Formula	Symmetry	System	Theory	Result
Li2 S2 Sc1 Se2 Tl1	P1, triclinic	-0.75% axial strain in the [010] direction	HSE06 hybrid DFT	distance from Tl to its farthest first-shell neighbor 2.640 Å; average strain perpendicular to the loading direction 0.297 %
Cl4 Cs1 K2 Tl1	P2/m, monoclinic	+0.8% equibiaxial strain in (001)	r2SCAN meta-GGA	distance from Tl to its farthest first-shell neighbor 3.298 Å; perpendicular strain ε_⊥ along the (001) normal -0.949 %
K1 Se4 Te1 Tl1	Cm, monoclinic	+2.4% equibiaxial strain in (001)	r2SCAN meta-GGA	distance from Tl to its farthest first-shell neighbor 3.923 Å; perpendicular strain ε_⊥ along the (001) normal -1.812 %
WTlOBr4	C2/m	+1.6% biaxial strain in the (100) plane	r2SCAN+rVV10	distance from Tl to its farthest first-shell neighbor 3.425 Å; perpendicular strain ε_⊥ along the (100) normal -1.263 %